Computed values

compound, system, functional, remark, net Bader charge of the ruthenium atom in the ground state [e], "Bader charge on Ru in the core-hole state, including the charge of the hole [e]"
bare (0001)-oriented ruthenium surface, "surface Ru atom (bonded to 9 Ru, and to C of the adsorbate; level with the adsorbate-free surface's top heavy atom) beside intact adsorbed HfCp2Me2, coverage 0.99 per nm²", r2SCAN on r2SCAN+rVV10 geometries, "at best metastable, as a reacted form is lower", 0.10, -0.20